BiCuOSe in P4/nmm, Ni on Cu's site | HSE06 | trap level Et − Ev (+1/0): 0.76 eV | trap depth Ec − Et (+1/0): 0.37 eV
K2AgAuH6 in I4/mmm, no. 139, Au-197 Mossbauer data | r2SCAN | quadrupole splitting (QS) at the Au site: 7.81 mm/s | main component Vzz of the EFG tensor at Au: 73.6 ×10²¹ V/m² | η of the EFG at Au: 0.00
La2IrAu in R-3m, no. 166, Au-197 Mossbauer data | r2SCAN | quadrupole splitting (QS) at the Au site: 0.10 mm/s | main component Vzz of the EFG tensor at Au: 0.95 ×10²¹ V/m² | η of the EFG at Au: 0.00
MoMn4Zn in F-43m | r2SCAN | Curie-Weiss temperature θCW: -353 K
BaTi2O5 in Pnma, no. 62, promethium on the barium site (Pm(Ba)), in the growth limit that most favours this defect | r²SCAN with HSE06 band edges (remark: further charges may be stable) | ΔHf (EF = E_VBM + Eg/2): -0.91 eV
C9H11MnN9O2 in C2/c, no. 15 | r²SCAN + spin-orbit coupling | magnetocrystalline anisotropy energy per unit volume: 0.023 MJ/m³ | magnetic anisotropy energy (MAE): 0.044 meV per magnetic atom
Cr2Pd9Au in P4/mmm, no. 123 | r2SCAN | magnitude of the Au quadrupole coupling constant: 30.4 MHz | highest ν_NQR(Au): 15.2 MHz
CoPdPtAu in P4mm, no. 99 | r²SCAN + spin-orbit coupling | Pd orbital moment for magnetization along the c axis: 0.036 μB | Pt orbital moment for magnetization along the c axis: 0.088 μB | orbital magnetic moment of palladium with spins along the a axis: 0.028 μB | orbital magnetic moment of platinum with spins along the a axis: 0.104 μB
La3ONS2 in C2/m, no. 12, sulfur vacancy (V(S)), Wyckoff 4i, x = 0.37, y = 0, z = 0.52, growth conditions giving the defect its lowest formation energy | r²SCAN with HSE06 band edges (remark: further charges may be stable) | ΔHf (EF = E_VBM + Eg/2): -0.28 eV
Fe4CoIr in C2/m, no. 12, Ir-193 Mossbauer data | r2SCAN | quadrupole splitting (QS) at the Ir site: -0.27 mm/s | main component Vzz of the EFG tensor at Ir: -1.63 ×10²¹ V/m² | η of the EFG at Ir: 0.73
MnCu3Au4 in Pmma, no. 51 | r²SCAN + spin-orbit coupling | magnetocrystalline anisotropy energy per unit volume: 0.64 MJ/m³ | magnetic anisotropy energy (MAE): 0.48 meV per magnetic atom | anisotropy field: 3.8 T
RhPtAu2Bi6 in P21/c, no. 14 | r²SCAN+rVV10 | magnitude of the Au quadrupole coupling constant: 89.8 MHz | highest ν_NQR(Au): 49.9 MHz
KHC3O2 in P21/c, no. 14, for T = 300 K | r2SCAN | Cv-weighted anharmonic phonon linewidth as % of frequency: 3.3
Rb2SnAs2 in Ibam, no. 72 | HSE06 + spin-orbit coupling | 900 K thermoelectric power (TEP) without doping: -641 μV K⁻¹
GeMoO4 in I41md, no. 109 | r²SCAN+U | Ge c-axis RMS displacement at 298 K: 0.048 Å | u_rms,⊥c(Ge, 298 K): 0.058 Å | Mo c-axis RMS displacement at 298 K: 0.046 Å | u_rms,⊥c(Mo, 298 K): 0.054 Å | O c-axis RMS displacement at 298 K: 0.061 Å | u_rms,⊥c(O, 298 K): 0.071 Å
α-quartz GeO2 in P3121, no. 152, yttrium–yttrium complex (Y(Ge)–Y(Ge)) | HSE06 | metastable trap level Et − Ev (0/-1): 3.40 eV | metastable trap depth Ec − Et (0/-1): 2.16 eV
Mn2Pd2PtAu2 in C2/m, no. 12 | r2SCAN | magnitude of the Au quadrupole coupling constant: 57.2 MHz | highest ν_NQR(Au): 31.0 MHz
NiPtCu2 in C2/m | r2SCAN | mean Ni spin moment together with the spin it induces in its surroundings: 0.33 μB
BiScSe3 in R3m | r²SCAN + spin-orbit coupling (remark: The undoped crystal's own electrons and holes change the coefficient by 10 μV/K or more up to 10¹⁸ per cm³ at 600 K and up to 10¹⁹ at 900 K, and the second set's often at heavier doping and lower temperature too. Those values hang on the gap, and on giving electrons and holes the same relaxation time. r2SCAN usually makes a gap too narrow. HSE06 gives these bands a gap of 0.65 eV) | S_undoped(900 K) with DOS scattering: 21 μV K⁻¹
Cu3(CO3)2(OH)2 in P21/c, at 300 K | r2SCAN | lattice thermal conductivity (κl) along [100]: 4.5 W m-1 K-1 | lattice thermal conductivity along the b axis: 4.2 W m-1 K-1 | κ_lat (c axis): 4.4 W m-1 K-1
Cr2(CN2)3 in R-3c, at 600 K | r2SCAN | frequency below which phonons contribute 90% of κL: 214 1/cm
TiIrPdZn in I-4m2, no. 119 | r2SCAN | main component Vzz of the EFG tensor at Ir: 6.26 ×10²¹ V/m² | η of the EFG at Ir: 0.00
Sr2CuAl in Amm2 | r2SCAN | ρ × λ (worst axis): 80.8 ×10⁻¹⁶ Ω m²
CoAlIrO6 in P-31c, no. 163 | r²SCAN+U | main component Vzz of the EFG tensor at Ir: 9.65 ×10²¹ V/m² | η of the EFG at Ir: 1 | magnitude of the Ir quadrupole coupling constant: 190 MHz | highest ν_NQR(Ir): 110 MHz